La$_{3}$Cu$_{3}$Sb$_{4}$ [I$\bar{4}$3d, #220], substitutional Y on the La site, 1 of 12 replaced; RS-DDH; theoretical widest gap near the Fermi level 0.398 eV; theoretical gap between filled and empty levels 0.398 eV
Y$_{2}$ScIn$_{3}$Se$_{6}$ [C2/m, #12], substitutional Gd on the Y site, 1 of 6 replaced; hybrid DFT (HSE06); theoretical widest gap near the Fermi level 1.021 eV; net spin moment of the cell 7 μB; largest spin moment on one atom 7.040 μB